{"formula": "Na3CrGe12Te16", "sg": "R3m", "xc": "r2SCAN", "remark": "the magnetic order is undecided", "largest local moment [Bohr magnetons]": 3.18, "saturation magnetic polarisation J_s [T]": 0.00, "modulus of the electron spin polarization P(E_F) [%]": 0.00, "energy of the lowest non-ferromagnetic order relative to the ferromagnetic state [meV per magnetic atom]": -1}